compound	symmetry	method	result
K3CeNb2O8	P-3m1	r²SCAN+U	distance between the nearest niobium and oxygen atoms 1.79 Å; distance between the nearest cerium and oxygen atoms 2.37 Å; distance between the nearest potassium and oxygen atoms 2.48 Å
NaVF4	P2_1/c	r²SCAN+U	distance between the nearest vanadium and fluorine atoms 1.86 Å; distance between the nearest sodium and fluorine atoms 2.21 Å
Rb2LiTiCl6	C2/m	r²SCAN+U+rVV10	distance between the nearest titanium and chlorine atoms 2.42 Å; distance between the nearest lithium and chlorine atoms 2.49 Å; distance between the nearest rubidium and chlorine atoms 3.48 Å
SrNiPdBi2	P21/m	DFT-r2SCAN	distance between the nearest nickel and bismuth atoms 2.58 Å; distance between the nearest palladium and bismuth atoms 2.76 Å; distance between the nearest strontium and palladium atoms 3.28 Å